r2SCAN run on orthorhombic Au3Cu (No. 59), +1.6% biaxial strain in the (001) plane finished: mean density of states in a window of roughly ±0.2 eV centred on EF = 0.301 states/eV per atom, strain energy per atom = 3.909 meV atom⁻¹, mean in-plane stress (negative in compression) = 2.001 GPa
r2SCAN run on orthorhombic SSe3Sn4 (No. 65) finished: heat of formation = -0.40 eV atom⁻¹
PET-MAD-S 1.6 (machine-learned potential) run on rhombohedral Mg2SeSn3Te4 (No. 160) (remark: without LO-TO splitting) finished: highest Γ-point phonon frequency = 246 cm^-1
r2SCAN run on tetragonal B2MgSe4 (No. 87) finished: bulk modulus B = 35 GPa